Computed values

In4Al3P5Sb2 (Cm) was studied in SG4, where its formation energy equals -0.17 eV per atom. Within SOGGA, aluminum-site silicon (Si_Al) (8-fold site) in HfNi4Al3 (R-3m) (1 in every 12 substituted) (remark: doubtful: it includes the strain energy of another functional's geometry) is found to have a substitution energy of 0.15 eV. Cd6S5Se (C222) was studied in HSE06, where its bulk modulus equals 58 GPa. Within r2SCAN+D3(BJ), neutral interstitial indium (In_i) in InGaAl2P4 (I-4) (calculated in a cell of 32 atoms) is found to have a theoretical widest gap near the Fermi level of 0.504 eV and a theoretical gap between filled and empty levels of 0.000 eV. Zr substituting for La in MgLa2SnO6 (R-3) (1 in 6) was studied in DD-RSH-CAM, where its theoretical widest gap near the Fermi level equals 2.772 eV, its theoretical gap between filled and empty levels equals 1.978 eV, its net spin moment of the cell equals 1 μB and its largest spin moment on one atom equals 0.369 μB. A neutral O interstitial in Ba6Ga5N (R-3c) (24-atom cell) was studied in PBEsol (remark: doubtful: the average over energy may be far from the value at the Fermi level itself, and can even change the other way), where its density of states within about 0.4 eV of the Fermi level equals 0.382 states/eV per atom. Nb4W2C5 (C2) was studied in PBEsol, where its formation energy equals -0.45 eV per atom. diamond cubic tin was studied in HISS, where its density of states within about 0.4 eV of the Fermi level equals 0.025 states/eV per atom. A sheet of ZrTiS2Se2 (P2/m) (1 layer) was studied in LDA, where its density of states within about 0.2 eV of the Fermi level equals 0.137 states/eV per atom. Within HSE06, neutral antisite yttrium on the scandium sublattice (Y_Sc) in Y5Sc3As8 (R-3m) (calculated in a cell of 32 atoms) is found to have a theoretical gap between filled and empty levels of 0.034 eV. The (11-20) surface plane of KHS (potassium hydrogen sulfide) (R3m) (4.9-Å-thick slab) was studied in HSE06, where its distance between the film's outermost nuclei equals 3.798 Å and its shortest distance between two atoms equals 1.344 Å. The (010) surface of Pb2CdSeTe2 (Imm2) (9.3 Å film) was studied in r2SCAN+SOC, where its electron affinity equals 4.02 eV. Sc4Zn(101) surface (I4/mmm) (12.7-Å-thick slab) was studied in PBEsol, where its density of states within about 0.2 eV of the Fermi level equals 1.532 states/eV per atom. Within MACE-MPA-0 (machine-learned potential), Pb substituting for Mo in Nb2MoRu (Fm-3m) (1 in 8) is found to have a substitution energy of 2.33 eV. Within LDA, L12 Pu3Ga(311) surface (6.7-Å-thick slab) (remark: not the ground state) is found to have a net magnetic moment of 4.13 μB per atom. AgCuAu2Sn2(001) surface (Immm) (13.5-Å-thick slab) was studied in LDA (remark: doubtful), where its density of states within about 0.2 eV of the Fermi level equals 0.382 states/eV per atom. Within r2SCAN+rVV10, CaIrNi (C2/m) is found to have a density of states within about 0.4 eV of the Fermi level of 0.677 states/eV per atom. TiVNi2Ge4 (I4/mmm) was studied in WC, where its density of states within about 0.4 eV of the Fermi level equals 0.727 states/eV per atom. The neutral boron vacancy (V_B) in GdRu3B2 (P6/mmm) (calculated in a cell of 36 atoms) was studied in PBEsol, where its density of states within about 0.4 eV of the Fermi level equals 0.755 states/eV per atom, its spin polarisation near the Fermi level equals 4.78 %, its net spin moment of the cell equals 40.72 μB and its largest spin moment on one atom equals 7.012 μB. SrB2C2 (I4/mcm) was studied in GAM (remark: doubtful), where its static dielectric constant equals 19.2. Vanadium-site tantalum (Ta_V) in VMoN2 (P-6m2) (1 in every 9 substituted) was studied in PBEsol+DMFT, where its largest lasting moment of a d shell in the paramagnet equals 0.141 μB and its largest instantaneous moment of a d shell equals 1.704 μB. Within PBEsol, ZnIn2SeS3 (Cm) is found to have a hole mass (harmonic mean over directions) of 0.369 m_e, a shear modulus (Hill average) of 21.95 GPa, a Young's modulus (Hill average) of 56.08 GPa, a highest zone-centre vibration of the computed cell of 315.6 cm⁻¹, an energy of mixing from ZnIn2Se4 and ZnIn2S4 in the P-42m structure of 1.947 meV/atom and a Poisson's ratio (Hill average) of 0.277. Within HSE06, Ta5Pt (Cmmm) is found to have a density of states within about 0.2 eV of the Fermi level of 0.601 states/eV per atom. Ti2Mo3 (C2/m) was studied in r2SCAN+rVV10, where its density of states within about 0.2 eV of the Fermi level equals 1.009 states/eV per atom. Cobalt-site beryllium (Be_Co) in L12 CoPt3 (1 in every 8 substituted) was studied in PBEsol, where its density of states within about 0.4 eV of the Fermi level equals 1.242 states/eV per atom, its spin polarisation near the Fermi level equals -40.99 % and its largest spin moment on one atom equals 1.954 μB. AgCd2AlSe4 (I-42m) was studied in HSE06, where its formation energy equals -0.77 eV per atom. Within r2SCAN, copper-site magnesium (Mg_Cu) (6-fold site) in CuFeSe2 (copper iron selenide) (P-42m) (1 in every 8 substituted) (remark: doubtful) is found to have a theoretical widest gap near the Fermi level of 0.350 eV. FeGe5N6O3 (P1) (dopants far apart) was studied in r2SCAN+rVV10, where its net spin moment of the cell equals 8 μB and its largest spin moment on one atom equals 3.372 μB. Within PBEsol, a neutral Ga vacancy in a sheet of GaSF (48-atom cell) (remark: doubtful) is found to have an ionization potential of 6.64 eV. KPbBi(10-10) surface (P6_3mc) (8.1-Å-thick slab) was studied in SevenNet-l3i5 (machine-learned potential), where its surface energy equals 0.25 J/m². Sc4Se4TeS (C2/m) was studied in B3LYP, where its theoretical band gap equals 2.36 eV. Within PBEsol, zinc-site silver (Ag_Zn) in AuCu4Zn4 (I4/mmm) (1 in every 12 substituted) (remark: doubtful) is found to have a density of states within about 0.4 eV of the Fermi level of 0.301 states/eV per atom.